{"formula": "Cu1 Ni1 Zn1", "sg": "C2/c, No. 15", "xc": "r2SCAN meta-GGA", "reflectance (λ = 450 nm) [%]": 57, "reflectance (λ = 550 nm) [%]": 59, "reflectance (λ = 633 nm) [%]": 63, "reflectance (λ = 650 nm) [%]": 64}
{"formula": "Nb2Ni3Al", "sg": "P63/mmc", "xc": "r2SCAN meta-GGA", "reflectance (λ = 450 nm) [%]": 58, "reflectance (λ = 550 nm) [%]": 60, "reflectance (λ = 633 nm) [%]": 61, "reflectance (λ = 650 nm) [%]": 61}
{"formula": "Ba1 Pd5 Si3", "sg": "Cmcm, No. 63", "xc": "r2SCAN meta-GGA", "reflectance (λ = 450 nm) [%]": 46, "reflectance (λ = 550 nm) [%]": 55, "reflectance (λ = 633 nm) [%]": 56, "reflectance (λ = 650 nm) [%]": 56}
{"formula": "Ta2IrAu", "sg": "P4/mmm", "xc": "r2SCAN meta-GGA", "reflectance (λ = 450 nm) [%]": 52, "reflectance (λ = 550 nm) [%]": 52, "reflectance (λ = 633 nm) [%]": 55, "reflectance (λ = 650 nm) [%]": 56}
{"formula": "Pt1 Rh1 Zn6", "sg": "Pmm2, No. 25", "xc": "r2SCAN meta-GGA", "reflectance (λ = 450 nm) [%]": 49, "reflectance (λ = 550 nm) [%]": 58, "reflectance (λ = 633 nm) [%]": 63, "reflectance (λ = 650 nm) [%]": 65}
{"formula": "Au7 Ba2 Ge1", "sg": "P4̄m2, No. 115", "xc": "r2SCAN meta-GGA", "reflectance (λ = 450 nm) [%]": 53, "reflectance (λ = 550 nm) [%]": 61, "reflectance (λ = 633 nm) [%]": 58, "reflectance (λ = 650 nm) [%]": 58}
{"formula": "Ag4 Mg1 Sr1", "sg": "F4̄3m, No. 216", "xc": "r2SCAN meta-GGA", "reflectance (λ = 450 nm) [%]": 51, "reflectance (λ = 550 nm) [%]": 74, "reflectance (λ = 633 nm) [%]": 77, "reflectance (λ = 650 nm) [%]": 77}
{"formula": "As1 Pd1", "sg": "Pnma, No. 62", "xc": "r2SCAN meta-GGA", "reflectance (λ = 450 nm) [%]": 54, "reflectance (λ = 550 nm) [%]": 64, "reflectance (λ = 633 nm) [%]": 67, "reflectance (λ = 650 nm) [%]": 68}